Calculated properties

We ran r2SCAN+rVV10 on NbSbF<sub>10</sub> in P-1 and found that its average Bader volume of Nb is 8.9 Å3, its average Bader volume of Sb is 8.3 Å3 and its average Bader volume of F is 14.8 Å3.

When CsAgMnSe<sub>2</sub> in I-4m2 is calculated with r2SCAN+rVV10 shifted to the HSE06 gap, the computed absorption edge offset above E<sub>g</sub> is 0.05 eV, the direct-transition absorption onset at α = 10 × 10⁴ cm⁻¹ is 3.17 eV, the linear absorption coefficient (direct transitions, 589 nm) is 0.00 per μm and the maximum theoretical PV efficiency for a 0.5-micrometer-thick absorber (direct absorption only) is 11.4 %.

We ran DFT (r2SCAN) on La2Cu2GeSi in P-6m2 and found that its bulk modulus is 85 GPa.

When ScCo<sub>2</sub>P<sub>2</sub> in P4/nmm is calculated with DFT (r2SCAN), the number of electrons in occupied 3d states per Sc atom is 2.0, the band center ε_3d − E<sub>F</sub> of occupied Sc states is -2.62 eV, the number of electrons in occupied 3d states per Co atom is 8.0, the band center ε_3d − E<sub>F</sub> of occupied Co states is -2.29 eV, the number of electrons in occupied 3p states per P atom is 3.7 and the band center ε_3p − E<sub>F</sub> of occupied P states is -5.13 eV.